Relaxed structures from a DFT study of As on Se's site at the Se core of the 30° Shockley partial in ZnSe (F-43m)

They can include metastable forms and reference structures, such as a clean host or a free molecule. Learned potentials proposed many of the starting structures, and made any amorphous part.

The defect in the dipole's cell (AsSe287Zn288, charge +3), relaxed in r2SCAN:
576
Lattice="21.4935 -19.6491 0.9503 20.2659 19.6491 -1.1305 0 0 16.0278" pbc="T T T"
Zn 27.233 10.237 -0.515
Se 27.239 12.677 -0.476
Se 15.679 6.105 -0.393
Zn 24.95 6.966 -0.409
Se 17.986 9.382 -0.379
Se 24.932 9.409 -0.425
Zn 13.334 10.189 -0.446
Zn 20.3 10.206 -0.373
Se 13.364 12.659 -0.438
Zn 15.695 13.462 -0.361
Zn 22.632 13.491 -0.377
Zn 22.718 3.686 -0.27
Se 22.654 6.13 -0.35
Zn 17.998 6.928 -0.35
Se 20.32 12.661 -0.348
Se 22.685 15.947 -0.3
Zn 18.087 16.758 -0.26
Se 18.333 -0.425 -0.051
Se 25.237 -0.42 -0.073
Zn 20.624 0.41 -0.08
Zn 27.487 0.463 -0.098
Zn 18.483 -2.876 0.097
Zn 25.427 -2.877 0.117
Se 16.194 -3.719 0.189
Se 30.208 -3.619 0.228
Zn 30.189 -6.119 0.318
Zn 11.632 -3.055 0.269
Se 13.944 -7.027 0.39
Zn 9.294 -6.207 0.533
Se 9.315 -3.768 0.576
Zn 32.563 -2.913 0.576
Zn 9.489 0.381 0.646
Se 37.247 -3.722 0.666
Zn 4.728 -2.867 0.776
Se 39.716 -0.43 0.819
Se 32.777 -0.419 0.865
Zn 37.429 0.412 0.866
Se 4.883 -0.412 0.96
Zn 2.579 0.433 1
Se 37.591 2.859 1.066
Se 9.841 2.762 1.24
Zn 5.106 3.697 1.193
Zn 33.083 3.784 1.209
Se 33.065 6.2 1.281
Zn 30.745 0.664 1.407
Zn 7.508 6.925 1.374
Se 30.753 3.029 1.456
Zn 12.196 3.577 1.525
Se 12.165 6.055 1.505
Zn 28.407 7.018 1.463
Se 28.404 9.446 1.477
Zn 26.091 13.493 1.544
Se 26.123 6.156 1.59
Zn 14.487 6.898 1.599
Se 14.495 9.364 1.565
Se 21.464 9.394 1.627
Zn 16.818 10.186 1.622
Zn 23.77 10.222 1.585
Se 16.847 12.648 1.642
Se 23.783 12.672 1.615
Se 16.929 2.846 1.706
Se 23.887 2.858 1.743
Zn 19.242 3.669 1.738
Zn 26.155 3.72 1.662
Se 19.175 6.118 1.659
Zn 21.483 6.944 1.652
Zn 19.167 13.473 1.661
Se 19.228 15.932 1.735
Zn 21.546 16.771 1.716
Se 21.778 -0.419 1.94
Se 28.703 -0.406 1.932
Zn 17.13 0.408 1.92
Zn 24.062 0.416 1.916
Se 14.832 -0.443 1.966
Se 24.263 -16.767 2.109
Zn 19.644 -15.946 2.139
Se 19.635 -3.686 2.113
Se 26.637 -3.666 2.142
Zn 21.939 -2.87 2.088
Se 19.702 -13.496 2.215
Se 26.661 -13.498 2.217
Zn 22.02 -12.668 2.188
Se 22.04 -10.213 2.212
Zn 24.359 -9.398 2.219
Se 24.353 -6.937 2.188
Zn 19.699 -6.14 2.189
Zn 26.673 -6.138 2.229
Zn 14.996 -2.898 2.162
Zn 28.963 -2.891 2.188
Zn 15.125 -12.668 2.308
Se 29.019 -10.248 2.3
Zn 17.42 -9.406 2.264
Se 17.392 -6.959 2.256
Se 31.359 -6.947 2.34
Se 12.712 -3.733 2.335
Se 15.112 -10.235 2.361
Zn 31.339 -9.43 2.388
Zn 12.753 -6.178 2.368
Zn 10.456 -9.413 2.489
Se 10.443 -6.976 2.537
Zn 33.697 -6.177 2.511
Se 33.746 -3.699 2.581
Zn 8.19 -2.925 2.601
Zn 36.1 -2.904 2.673
Se 8.429 -0.511 2.651
Se 5.87 -3.707 2.75
Zn 40.873 0.419 2.833
Se 36.252 -0.438 2.855
Zn 34.003 0.458 2.89
Se 1.408 -0.418 2.972
Zn 6.133 0.416 2.954
Zn 36.482 3.708 3.084
Se 6.311 2.851 3.182
Se 34.157 2.884 3.191
Zn 8.7 3.523 3.307
Zn 31.907 7.015 3.299
Se 8.688 6.03 3.361
Zn 29.551 3.821 3.475
Se 29.585 6.232 3.454
Zn 10.995 6.899 3.492
Se 11.009 9.376 3.451
Zn 27.231 10.237 3.493
Se 27.228 12.675 3.537
Se 13.401 2.826 3.598
Se 15.679 6.105 3.615
Zn 24.948 6.966 3.598
Se 17.988 9.382 3.627
Se 24.931 9.408 3.582
Zn 13.334 10.188 3.559
Zn 20.303 10.206 3.633
Se 13.364 12.658 3.569
Zn 15.695 13.464 3.645
Zn 22.635 13.492 3.629
Se 27.327 2.89 3.672
Zn 15.729 3.651 3.688
Zn 22.713 3.684 3.737
Se 22.653 6.129 3.657
Zn 17.998 6.926 3.655
Se 20.324 12.662 3.658
Se 22.694 15.948 3.703
Zn 18.09 16.758 3.748
Se 20.419 2.852 3.755
Se 11.305 -0.535 3.898
Se 18.291 -0.419 3.935
Se 25.236 -0.419 3.939
Zn 13.592 0.397 3.909
Zn 20.589 0.409 3.92
Zn 27.486 0.466 3.912
Se 20.782 -16.779 4.132
Zn 23.104 -15.941 4.113
Se 23.117 -3.678 4.105
Zn 18.45 -2.869 4.099
Zn 25.428 -2.875 4.126
Se 23.173 -13.488 4.185
Zn 18.564 -12.67 4.228
Zn 25.495 -12.665 4.207
Se 25.529 -10.206 4.224
Zn 20.883 -9.401 4.219
Se 20.862 -6.946 4.197
Se 27.866 -6.929 4.243
Zn 23.176 -6.137 4.186
Se 16.15 -3.688 4.178
Se 30.21 -3.62 4.234
Se 16.249 -13.499 4.301
Se 18.569 -10.22 4.263
Zn 27.855 -9.402 4.282
Zn 16.217 -6.14 4.253
Zn 30.191 -6.119 4.323
Zn 13.941 -9.406 4.36
Se 13.913 -6.965 4.369
Zn 11.521 -2.905 4.351
Se 11.623 -10.204 4.479
Zn 9.271 -6.179 4.559
Se 9.244 -3.743 4.636
Zn 32.564 -2.913 4.582
Se 37.249 -3.721 4.673
Zn 4.74 -2.866 4.775
Se 39.718 -0.43 4.827
Se 4.887 -0.407 4.896
Se 32.777 -0.419 4.871
Zn 37.431 0.408 4.873
Zn 2.585 0.435 4.963
Se 37.595 2.855 5.072
Zn 5.113 3.705 5.169
Zn 33.085 3.792 5.214
Se 33.065 6.21 5.285
Zn 7.509 6.937 5.323
Zn 30.747 0.67 5.411
Se 9.902 2.793 5.399
Se 30.754 3.035 5.461
Se 12.185 6.113 5.523
Zn 28.405 7.02 5.471
Se 28.402 9.45 5.486
Zn 12.205 3.657 5.57
Se 26.122 6.157 5.598
Zn 14.509 6.925 5.607
Se 14.505 9.386 5.573
Se 21.465 9.394 5.635
Zn 16.828 10.198 5.627
Zn 23.771 10.223 5.593
Se 16.854 12.658 5.649
Se 23.78 12.673 5.625
Zn 26.085 13.498 5.554
Se 16.925 2.852 5.716
Se 23.882 2.857 5.75
Zn 19.238 3.671 5.744
Zn 26.151 3.72 5.67
Se 19.174 6.12 5.667
Zn 21.483 6.944 5.659
Zn 19.175 13.481 5.667
Se 19.238 15.939 5.741
Zn 21.559 16.782 5.721
Se 14.786 -0.415 5.948
Se 21.753 -0.418 5.941
Se 28.708 -0.404 5.937
Zn 10.28 0.363 5.859
Zn 17.096 0.407 5.904
Zn 24.043 0.414 5.922
Se 24.271 -16.765 6.103
Zn 19.647 -15.949 6.144
Se 19.614 -3.678 6.114
Se 26.641 -3.665 6.147
Zn 21.922 -2.869 6.091
Se 19.707 -13.5 6.219
Se 26.663 -13.49 6.201
Zn 22.023 -12.67 6.193
Se 22.046 -10.215 6.217
Zn 24.363 -9.399 6.223
Se 24.358 -6.938 6.193
Zn 19.689 -6.132 6.194
Zn 26.676 -6.136 6.232
Zn 14.97 -2.861 6.165
Zn 28.966 -2.889 6.193
Zn 15.12 -12.641 6.311
Se 29.02 -10.239 6.286
Zn 17.413 -9.391 6.268
Se 17.377 -6.941 6.257
Se 31.361 -6.946 6.345
Se 12.691 -3.716 6.336
Se 15.099 -10.202 6.358
Zn 31.342 -9.429 6.389
Zn 12.744 -6.159 6.375
Zn 10.453 -9.406 6.496
Se 10.438 -6.969 6.544
Zn 33.698 -6.176 6.517
Se 33.746 -3.698 6.587
Zn 8.141 -2.862 6.677
Zn 36.1 -2.904 6.679
Se 5.845 -3.702 6.77
Zn 40.892 0.416 6.835
Se 8.203 -0.423 6.892
Se 36.249 -0.438 6.861
Zn 5.965 0.49 6.922
Zn 34.002 0.458 6.894
Se 1.435 -0.408 6.966
Zn 36.482 3.708 7.084
Se 6.271 2.913 7.183
Se 34.157 2.885 7.194
Zn 8.642 3.701 7.294
Zn 31.909 7.019 7.306
Se 8.66 6.152 7.357
Zn 29.553 3.823 7.481
Se 29.588 6.234 7.461
Zn 10.998 6.926 7.508
Se 11.012 9.398 7.464
Zn 27.234 10.247 7.502
Se 27.235 12.688 7.545
Se 13.436 2.856 7.617
Se 15.688 6.126 7.628
Zn 24.948 6.968 7.605
Se 17.992 9.39 7.636
Se 24.933 9.412 7.59
Zn 13.339 10.196 7.57
Zn 20.306 10.212 7.641
Se 13.367 12.665 7.577
Zn 22.636 13.499 7.638
Se 27.329 2.891 7.676
Zn 15.751 3.679 7.703
Zn 22.709 3.682 7.745
Se 22.652 6.128 7.665
Zn 18.007 6.937 7.665
Se 20.326 12.667 7.667
Zn 15.698 13.467 7.653
Se 22.692 15.954 7.717
Se 20.411 2.85 7.764
Zn 18.089 16.761 7.751
Se 18.248 -0.413 7.942
Se 25.238 -0.42 7.935
Zn 20.56 0.404 7.923
Zn 27.487 0.466 7.913
Se 11.462 -0.437 7.99
Zn 13.71 0.441 7.987
Se 20.786 -16.78 8.136
Zn 23.108 -15.941 8.11
Se 23.117 -3.68 8.101
Zn 18.432 -2.862 8.103
Zn 25.428 -2.877 8.129
Se 23.179 -13.488 8.189
Zn 18.567 -12.671 8.229
Zn 25.502 -12.668 8.205
Se 25.532 -10.207 8.228
Zn 20.886 -9.402 8.22
Se 20.865 -6.948 8.192
Se 27.867 -6.927 8.247
Zn 23.178 -6.138 8.188
Se 16.123 -3.669 8.183
Se 30.212 -3.618 8.24
Se 16.251 -13.499 8.293
Se 18.572 -10.221 8.257
Zn 27.856 -9.401 8.277
Zn 16.206 -6.125 8.257
Zn 30.193 -6.117 8.328
Zn 11.535 -2.858 8.336
Zn 13.937 -9.382 8.369
Se 13.898 -6.934 8.385
Se 11.625 -10.199 8.483
Zn 9.281 -6.168 8.566
Se 9.274 -3.726 8.644
Zn 32.566 -2.911 8.589
Se 37.249 -3.719 8.679
Zn 4.735 -2.847 8.791
Se 39.717 -0.427 8.824
Se 4.869 -0.39 8.934
Se 32.779 -0.417 8.878
Zn 9.39 0.436 8.95
Zn 37.43 0.412 8.875
Zn 2.57 0.438 8.993
Se 37.593 2.859 9.075
Zn 5.085 3.72 9.18
Zn 33.085 3.785 9.219
Se 9.78 2.853 9.319
Se 33.067 6.202 9.287
Zn 7.484 6.984 9.342
Zn 30.746 0.665 9.417
Se 30.754 3.031 9.467
Se 12.159 6.072 9.533
Zn 28.408 7.023 9.477
Se 28.407 9.453 9.491
Zn 12.154 3.594 9.552
Se 26.125 6.158 9.604
Zn 14.484 6.903 9.617
Se 14.496 9.369 9.582
Se 21.465 9.395 9.643
Zn 16.819 10.188 9.635
Zn 23.772 10.228 9.6
Se 23.786 12.679 9.632
Zn 26.092 13.512 9.562
Se 16.924 2.844 9.732
Zn 26.154 3.722 9.674
Se 19.173 6.117 9.677
Zn 21.483 6.944 9.667
Se 16.848 12.65 9.657
Zn 19.168 13.475 9.674
Se 19.226 15.934 9.748
Zn 21.542 16.777 9.727
Se 23.887 2.857 9.754
Zn 19.24 3.667 9.758
Se 21.77 -0.422 9.924
Se 28.705 -0.405 9.942
Zn 24.057 0.414 9.918
Zn 17.088 0.4 9.95
Se 24.251 -16.76 10.115
Zn 19.647 -15.947 10.146
Se 19.624 -3.687 10.1
Zn 21.93 -2.873 10.09
Se 14.763 -0.408 10.069
Se 19.707 -13.497 10.223
Se 26.651 -13.476 10.217
Zn 22.025 -12.669 10.196
Se 22.046 -10.214 10.222
Zn 24.364 -9.399 10.229
Se 17.388 -6.955 10.241
Se 24.357 -6.938 10.199
Zn 19.696 -6.14 10.191
Zn 26.676 -6.138 10.238
Se 26.639 -3.666 10.153
Zn 14.966 -2.862 10.192
Zn 28.965 -2.89 10.2
Zn 15.126 -12.661 10.307
Se 15.111 -10.225 10.339
Se 29.012 -10.204 10.299
Zn 17.422 -9.404 10.265
Zn 31.342 -9.415 10.4
Se 31.362 -6.935 10.354
Zn 12.733 -6.105 10.395
Se 12.656 -3.641 10.392
Zn 10.461 -9.405 10.502
Zn 33.7 -6.17 10.525
Se 10.444 -6.966 10.551
Se 33.749 -3.693 10.595
Zn 8.19 -2.888 10.691
Zn 36.103 -2.901 10.687
Se 5.871 -3.684 10.779
Zn 40.867 0.421 10.842
Se 8.324 -0.428 10.922
Se 36.256 -0.435 10.869
Zn 34.006 0.458 10.903
Se 1.399 -0.412 10.973
Zn 6.024 0.448 10.951
Zn 36.484 3.708 11.092
Se 6.244 2.892 11.187
Se 34.158 2.885 11.202
Zn 8.577 3.721 11.276
Zn 31.908 7.002 11.309
Se 8.643 6.168 11.357
Zn 29.552 3.816 11.486
Se 29.585 6.226 11.466
Zn 10.989 6.924 11.51
Se 11.009 9.396 11.469
Zn 27.234 10.241 11.506
Se 13.374 2.78 11.619
Se 15.665 6.089 11.633
Zn 24.951 6.968 11.611
Se 17.982 9.374 11.642
Se 24.932 9.411 11.596
Zn 13.336 10.195 11.576
Zn 20.297 10.202 11.647
Se 13.365 12.664 11.584
Se 27.233 12.682 11.551
Zn 22.629 13.492 11.643
Se 27.327 2.888 11.683
Zn 15.713 3.632 11.707
Se 22.655 6.131 11.671
Zn 17.988 6.917 11.671
Se 20.319 12.659 11.672
Zn 15.696 13.466 11.66
Se 22.68 15.948 11.718
Se 20.428 2.851 11.769
Zn 22.721 3.686 11.75
Zn 18.088 16.761 11.761
Se 18.333 -0.43 11.92
Se 25.235 -0.422 11.942
Zn 20.624 0.408 11.917
Zn 27.485 0.463 11.92
Se 20.775 -16.776 12.144
Zn 23.096 -15.935 12.121
Se 23.115 -3.68 12.108
Zn 18.466 -2.882 12.101
Zn 25.427 -2.879 12.136
Zn 13.646 0.38 12.143
Se 23.172 -13.483 12.199
Zn 18.568 -12.672 12.236
Zn 25.493 -12.659 12.22
Se 25.528 -10.201 12.24
Zn 20.885 -9.404 12.228
Se 20.862 -6.948 12.2
Zn 23.176 -6.14 12.196
Se 16.17 -3.714 12.161
Se 30.211 -3.615 12.248
Se 16.25 -13.499 12.302
Se 18.57 -10.222 12.265
Zn 13.95 -9.44 12.349
Zn 27.851 -9.392 12.298
Se 13.929 -7.003 12.337
Se 27.865 -6.92 12.259
Zn 16.229 -6.165 12.252
Zn 30.191 -6.114 12.338
Se 11.627 -10.219 12.483
Zn 11.614 -2.948 12.526
Zn 9.286 -6.194 12.577
Zn 32.565 -2.91 12.596
Se 9.294 -3.756 12.667
Se 37.248 -3.719 12.688
Zn 4.719 -2.855 12.794
Se 39.721 -0.427 12.844
Se 4.829 -0.396 12.921
Se 32.779 -0.417 12.885
Zn 37.433 0.411 12.889
Zn 9.394 0.507 12.939
Zn 2.541 0.441 12.983
As 11.535 -0.594 13.135
Se 37.592 2.859 13.086
Zn 5.078 3.716 13.192
Zn 33.084 3.784 13.228
Se 9.753 2.904 13.294
Se 33.065 6.201 13.297
Zn 30.745 0.664 13.424
Zn 7.484 6.968 13.366
Se 30.753 3.03 13.474
Se 12.156 6.075 13.533
Zn 28.404 7.008 13.483
Se 28.397 9.435 13.497
Zn 12.146 3.604 13.554
Se 26.12 6.152 13.611
Zn 14.483 6.902 13.622
Se 14.495 9.367 13.586
Se 21.462 9.394 13.648
Zn 16.818 10.187 13.642
Zn 23.769 10.221 13.607
Se 23.777 12.671 13.637
Zn 26.082 13.493 13.568
Se 16.943 2.842 13.725
Zn 26.155 3.717 13.683
Se 19.175 6.121 13.68
Zn 21.484 6.945 13.673
Se 16.848 12.649 13.662
Zn 19.169 13.476 13.681
Zn 21.548 16.78 13.736
Se 23.887 2.855 13.763
Zn 19.252 3.676 13.757
Se 19.23 15.935 13.756
Se 21.773 -0.42 13.948
Se 28.703 -0.406 13.949
Zn 17.261 0.417 13.929
Zn 24.06 0.413 13.931
Se 15.009 -0.491 14.004
Se 24.242 -16.76 14.122
Se 19.629 -3.687 14.117
Zn 21.935 -2.872 14.1
Zn 19.646 -15.946 14.16
Se 19.705 -13.496 14.235
Se 26.649 -13.481 14.226
Zn 22.024 -12.669 14.21
Se 22.043 -10.214 14.233
Zn 24.362 -9.4 14.244
Se 24.355 -6.938 14.209
Zn 19.696 -6.142 14.203
Se 26.637 -3.667 14.162
Zn 15.059 -2.947 14.197
Zn 28.963 -2.89 14.208
Zn 15.124 -12.66 14.319
Se 29.012 -10.216 14.314
Zn 17.417 -9.409 14.276
Se 17.386 -6.96 14.259
Zn 26.674 -6.139 14.253
Se 15.103 -10.225 14.357
Zn 31.34 -9.422 14.409
Se 31.359 -6.94 14.362
Zn 12.796 -6.34 14.395
Se 12.833 -3.926 14.376
Zn 10.453 -9.449 14.507
Se 10.453 -7.019 14.548
Zn 33.697 -6.174 14.533
Se 33.746 -3.696 14.603
Zn 8.142 -2.898 14.668
Zn 36.1 -2.903 14.695
Se 5.84 -3.706 14.777
Se 8.143 -0.435 14.804
Se 36.251 -0.437 14.877
Zn 40.888 0.418 14.86
Zn 34.002 0.458 14.911
Se 1.43 -0.41 15.001
Zn 5.909 0.466 14.957
Zn 36.481 3.708 15.102
Se 6.239 2.893 15.199
Se 34.156 2.884 15.211
Zn 8.598 3.685 15.315
Zn 31.907 7 15.322
Se 8.65 6.136 15.38
Zn 29.552 3.814 15.495
Se 29.584 6.224 15.475
Zn 10.99 6.912 15.52
Se 11.008 9.386 15.476
Se 11.613 -0.638 15.615
Se 13.426 2.799 15.592
Se 27.327 2.887 15.692
Zn 15.741 3.656 15.704
Se 20.425 2.852 15.776
Zn 13.825 0.397 15.934
Zn 23.104 -15.94 16.139
Se 23.116 -3.679 16.12
Se 20.781 -16.779 16.156
Se 23.175 -13.487 16.212
Zn 18.563 -12.671 16.246
Zn 25.501 -12.673 16.239
Zn 20.881 -9.402 16.237
Se 20.861 -6.947 16.211
Zn 23.174 -6.138 16.204
Se 16.247 -13.499 16.313
Se 18.566 -10.222 16.277
Se 25.529 -10.211 16.252
Zn 27.855 -9.409 16.317
Se 27.865 -6.933 16.27
Zn 16.234 -6.17 16.278
Zn 13.954 -9.459 16.393
Se 11.625 -10.222 16.502
